[PET-MAD-S 1.6 (machine-learned potential)] MoGeSi(100) surface (space group Cmmm, No. 65), 4.6 Å thick film: surface energy = 1.9 J/m2
[CHGNet 0.3.0+D3(BJ) (machine-learned potential)] corundum-type In2O3 (space group R-3c), (0001) surface, 9.8 Å film: surface energy = 1.1 J/m2
[r2SCAN] Co3Ga(0001) surface (space group P6_3/mmc, No. 194), 6.1 Å thick film (remark: doubtful: it includes the strain energy of another functional's geometry): surface energy = 1.5 J/m2
[MACE-MPA-0 (machine-learned potential)] θ-Al2O3(001) surface, 11.0 Å thick film: surface energy = 1.3 J/m2; vs experiment: Al2O3 (phase not stated): mean surface energy 0.905 J/m² (polycrystal)
[PBEsol] BaNCSCl(010) surface (space group P2_1/m, No. 11), 6.9 Å thick film: surface energy = 0.3 J/m2
[r2SCAN] Pb2Sn4Se3Te3(110) surface (space group P2/m, No. 10), 11.3 Å thick film (remark: doubtful: it includes the strain energy of another functional's geometry): surface energy = 0.3 J/m2
[PBEsol] AgInSn (space group Cm), (010) surface, 8.5 Å film (remark: doubtful: it includes the strain energy of another functional's geometry): surface energy = 0.5 J/m2
[PBE] chalcopyrite CuGaS2 (space group I-42d), (110) surface, 3.8 Å film: surface energy = 0.3 J/m2